DFT results

a free-standing (110) film of 12 cation layers cut from anatase (I41/amd) TiO2, bare by LDA on r2SCAN+rVV10 geometries (remark: not checked against measurements; these methods wrongly put other TiO2 phases below rutile) -> energy with the rutile-structured bulk (P42/mnm) taken as zero 340.3 meV per cation, energy of the parent bulk crystal relative to bulk rutile (P42/mnm) -35.8 meV per cation